Crystal & Space group & Method & Modulus of rigidity (G) [GPa] & Modulus of elasticity [GPa] \\
\hline
SmEr9Bi2Pt2Sn7Ge2SiO42 & C2/m, No. 12 & r²SCAN & 105 & 269 \\
DyMg2Ir3 & P-3m1, No. 164 & GGA-PBEsol & 61 & 162 \\
Nb2MoSe & P4/nmm & GGA-PBEsol & 54 & 136 \\
ZrNb5InSb & Pmm2, No. 25 & r²SCAN+rVV10 & 39.6 & 110 \\
In3Ir4Sb3Te6 & R3 & r²SCAN & 52 & 131 \\
Ba2Se3 & I41md, No. 109 & r²SCAN+rVV10 & 17 & 45 \\
In3SeS3 & R3m, No. 160 & r²SCAN+rVV10 & 20 & 52 \\
rhombohedral KNbO3 & - & r²SCAN & 40 & 109 \\